Calculated properties

Calculations on gaseous Ir(CO)3 (name: tricarbonyliridium) with binary-encounter-Bethe (BEB) theory on Hartree-Fock orbitals with an ωB97M-V threshold (remark: not checked against measurements; Hartree-Fock's electronic state may differ from DFT's) yield an electron-impact ionisation rate coefficient for Maxwellian electrons at kT = 2 eV of 4.4e-16 m³/s, an electron-impact ionisation rate coefficient for Maxwellian electrons at kT = 3 eV of 2.9e-15 m³/s, an electron-impact ionisation rate coefficient for Maxwellian electrons at kT = 5 eV of 1.6e-14 m³/s and an electron-impact ionisation rate coefficient for Maxwellian electrons at kT = 10 eV of 8.3e-14 m³/s.
Calculations on gaseous Si(iBu)Cl2 (name: dichloro(isobutyl)silicon) with binary-encounter-Bethe (BEB) theory on Hartree-Fock orbitals with an ωB97M-V threshold (remark: not checked against measurements) yield an electron-impact ionisation rate coefficient for Maxwellian electrons at kT = 2 eV of 4.5e-16 m³/s, an electron-impact ionisation rate coefficient for Maxwellian electrons at kT = 3 eV of 3.5e-15 m³/s, an electron-impact ionisation rate coefficient for Maxwellian electrons at kT = 5 eV of 2.4e-14 m³/s and an electron-impact ionisation rate coefficient for Maxwellian electrons at kT = 10 eV of 1.3e-13 m³/s.
With binary-encounter-Bethe (BEB) theory on Hartree-Fock orbitals with an ωB97M-V threshold, we obtain for gaseous MoO2F (name: fluorodioxomolybdenum) (remark: not checked against measurements; Hartree-Fock's electronic state may differ from DFT's) an electron-impact ionisation rate coefficient for Maxwellian electrons at kT = 2 eV of 7e-17 m³/s, an electron-impact ionisation rate coefficient for Maxwellian electrons at kT = 3 eV of 6.8e-16 m³/s, an electron-impact ionisation rate coefficient for Maxwellian electrons at kT = 5 eV of 5.5e-15 m³/s and an electron-impact ionisation rate coefficient for Maxwellian electrons at kT = 10 eV of 3.6e-14 m³/s.
With binary-encounter-Bethe (BEB) theory on Hartree-Fock orbitals with an ωB97M-V threshold, we obtain for gaseous MoCl2Br2 (name: dibromodichloromolybdenum) (remark: not checked against measurements; Hartree-Fock's electronic state may differ from DFT's) an electron-impact ionisation rate coefficient for Maxwellian electrons at kT = 2 eV of 4.2e-16 m³/s, an electron-impact ionisation rate coefficient for Maxwellian electrons at kT = 3 eV of 3.5e-15 m³/s, an electron-impact ionisation rate coefficient for Maxwellian electrons at kT = 5 eV of 2.4e-14 m³/s and an electron-impact ionisation rate coefficient for Maxwellian electrons at kT = 10 eV of 1.2e-13 m³/s.
Calculations on gaseous n-C3F7OCH3 (name: heptafluoropropyl methyl ether) with binary-encounter-Bethe (BEB) theory on Hartree-Fock orbitals with an ωB97M-V threshold (remark: not checked against measurements) yield an electron-impact ionisation rate coefficient for Maxwellian electrons at kT = 2 eV of 3.2e-17 m³/s, an electron-impact ionisation rate coefficient for Maxwellian electrons at kT = 3 eV of 4.7e-16 m³/s, an electron-impact ionisation rate coefficient for Maxwellian electrons at kT = 5 eV of 5.6e-15 m³/s and an electron-impact ionisation rate coefficient for Maxwellian electrons at kT = 10 eV of 4.9e-14 m³/s.
With binary-encounter-Bethe (BEB) theory on Hartree-Fock orbitals with an ωB97M-V threshold, we obtain for gaseous AlMeEt (name: ethyl(methyl)aluminium) (remark: not checked against measurements) an electron-impact ionisation rate coefficient for Maxwellian electrons at kT = 2 eV of 1e-15 m³/s, an electron-impact ionisation rate coefficient for Maxwellian electrons at kT = 3 eV of 5e-15 m³/s, an electron-impact ionisation rate coefficient for Maxwellian electrons at kT = 5 eV of 2.3e-14 m³/s and an electron-impact ionisation rate coefficient for Maxwellian electrons at kT = 10 eV of 1e-13 m³/s.
With binary-encounter-Bethe (BEB) theory on Hartree-Fock orbitals with an ωB97M-V threshold, we obtain for gaseous MnI3 (name: manganese triiodide) (remark: not checked against measurements; its ionization threshold is unsure; Hartree-Fock's electronic state may differ from DFT's; spin-contaminated) an electron-impact ionisation rate coefficient for Maxwellian electrons at kT = 2 eV of 8.7e-16 m³/s, an electron-impact ionisation rate coefficient for Maxwellian electrons at kT = 3 eV of 6.5e-15 m³/s, an electron-impact ionisation rate coefficient for Maxwellian electrons at kT = 5 eV of 3.7e-14 m³/s and an electron-impact ionisation rate coefficient for Maxwellian electrons at kT = 10 eV of 1.6e-13 m³/s.
Calculations on gaseous Mo(CO)2(PF3) (name: dicarbonyl(trifluorophosphine)molybdenum) with binary-encounter-Bethe (BEB) theory on Hartree-Fock orbitals with an ωB97M-V threshold (remark: not checked against measurements; Hartree-Fock's electronic state may differ from DFT's) yield an electron-impact ionisation rate coefficient for Maxwellian electrons at kT = 2 eV of 6.5e-16 m³/s, an electron-impact ionisation rate coefficient for Maxwellian electrons at kT = 3 eV of 3.9e-15 m³/s, an electron-impact ionisation rate coefficient for Maxwellian electrons at kT = 5 eV of 2.1e-14 m³/s and an electron-impact ionisation rate coefficient for Maxwellian electrons at kT = 10 eV of 1e-13 m³/s.